{"compound": "surface reaction CH3CH2OH(ads) → CH3CHOH(ads) + H(ads) on Ru(0001) precovered with 1.9 ethylcyclopentadienyl groups per nm²", "system": "simulation cell of 1.59 nm² in the surface plane", "method": "RPBE//rev-vdW-DF2", "remark": "the reactant is unbound in this method, so this means little", "activation energy from the adsorbed reactant [eV]": 1.18}
{"compound": "splitting of chemisorbed SiBrI2 into adsorbed SiBrI and an iodine adatom on Si-terminated MoSi2(112) with the tetragonal structure", "method": "rev-vdW-DF2", "remark": "this method missed its lab check; the surface itself rearranges", "activation energy from the adsorbed reactant [eV]": 0.33}
{"compound": "dissociation of adsorbed CH3C(CH)CH2 into adsorbed CH3C(CH)CH and H on Mo(110)", "method": "RPBE//rev-vdW-DF2", "activation energy from the adsorbed reactant [eV]": 0.40}
{"compound": "CCHCO* → CHC* + CO* on CH3C/Ir(111) (CH3C precoverage = 4.8 nm⁻²)", "system": "simulation cell of 1.03 nm² in the surface plane", "method": "r²SCAN+rVV10//rev-vdW-DF2", "remark": "the same calculation in rev-vdW-DF2 missed its lab check on clean surfaces' barriers", "activation energy from the adsorbed reactant [eV]": 0.92, "transition-state energy relative to the separately adsorbed products [eV]": 1.09, "ΔΔE_TS (covered − clean, each vs. gas phase) [eV]": 0.49}
{"compound": "splitting of CH2CO* into co-products CH2* and CO* on the (211) face of rhodium", "method": "r²SCAN+rVV10//rev-vdW-DF2", "remark": "the same calculation in rev-vdW-DF2 missed its lab check; the slab's lower magnetic state isn't used", "activation energy from the adsorbed reactant [eV]": 0.47, "transition-state energy relative to the gas-phase reactant [eV]": -2.00}
{"compound": "the reaction SiH2SiH2* → 2 SiH2* on Si-terminated C49-TiSi2(021) (axes a < c < b)", "method": "RPBE//rev-vdW-DF2", "remark": "the saddle has no imaginary mode on a rigid slab; an earlier saddle may be higher", "activation energy from the adsorbed reactant [eV]": 0.80}
{"compound": "the reaction cyclo[C(CH2CH3)(SiCl2)CHCHCHCH]* → cyclo[C(CH2CH3)(SiCl)CHCHCHCH]* + Cl* on Si-terminated NiSi2(111)", "method": "rev-vdW-DF2", "remark": "this method missed its lab check", "activation energy from the adsorbed reactant [eV]": 0.74}
{"compound": "reaction cyclo[C(C)CCHCHCH]* → cyclo[CCCHCHCH]* + C* on Al/Ni-terminated NiAl(110)", "method": "r²SCAN+rVV10//rev-vdW-DF2", "remark": "the same calculation in rev-vdW-DF2 missed its lab check", "activation energy from the adsorbed reactant [eV]": 0.87}
{"compound": "Zn(C2H5)* dissociation into Zn* and C2H5* on Cu(111)", "method": "RPBE//rev-vdW-DF2", "activation energy from the adsorbed reactant [eV]": 1.33}
{"compound": "the reaction Ti(CH3CH(CH3)O)3N* → Ti(CH3CH(CH3)O)2N* + CH3CH(CH3)O* on N/Ti-terminated TiN(100)", "method": "rev-vdW-DF2", "remark": "this method missed its lab check", "activation energy from the adsorbed reactant [eV]": 1.09}
{"compound": "scission of chemisorbed SiFN(CH3)2 into adsorbed N(CH3)2 and adsorbed SiF on CsCl-type RuSi(110) with Ru/Si termination", "method": "r²SCAN+rVV10//rev-vdW-DF2", "remark": "the same calculation in rev-vdW-DF2 missed its lab check", "activation energy from the adsorbed reactant [eV]": 1.10}
{"compound": "reaction ZrCpCl2* → ZrCpCl* + Cl* on Si-terminated ZrSi2(021) (axes c < a < b)", "method": "rev-vdW-DF2", "remark": "this method missed its lab check", "activation energy from the adsorbed reactant [eV]": 0.78}
{"compound": "reaction cyclo[CH2CH2CHCHCH]* → CpH* + H* on Si-terminated TiSi(210) (axes b < c < a)", "method": "optB88-vdW//rev-vdW-DF2", "remark": "the same calculation in rev-vdW-DF2 missed its lab check", "activation energy from the adsorbed reactant [eV]": 0.75}
{"compound": "the reaction Ir(cod)* → Ir(cyclo[CH2CH2CHCHCH2CHCHCH])* + H* on Al/Ir-terminated IrAl(110)", "system": "cod: 1,5-cyclooctadiene", "method": "r²SCAN+rVV10//rev-vdW-DF2", "remark": "the same calculation in rev-vdW-DF2 missed its lab check", "activation energy from the adsorbed reactant [eV]": 1.11}
{"compound": "reaction acac* → CH3C(CH)O* + CH3CO* on Si-terminated CoSi2(111)", "system": "acac: acetylacetonate", "method": "RPBE//rev-vdW-DF2", "activation energy from the adsorbed reactant [eV]": 0.85}
{"compound": "the reaction SiCl2N(CH3)2* → SiClN(CH3)2* + Cl* on Si-terminated NbSi2(10-12)", "method": "r²SCAN+rVV10//rev-vdW-DF2", "remark": "the same calculation in rev-vdW-DF2 missed its lab check", "activation energy from the adsorbed reactant [eV]": 0.59}
{"compound": "splitting of CCCCC* into CCC* + C2* on the mixed aluminum/cobalt-terminated CoAl(110) surface", "method": "RPBE//rev-vdW-DF2", "activation energy from the adsorbed reactant [eV]": 1.30}
{"compound": "dissociation of adsorbed cyclo[CH(SiI)CHCHCHCH] into cyclo[CH(Si)CHCHCHCH]* and I* on Co/Si-terminated CoSi(100)", "method": "rev-vdW-DF2", "remark": "this method missed its lab check", "activation energy from the adsorbed reactant [eV]": 0.82}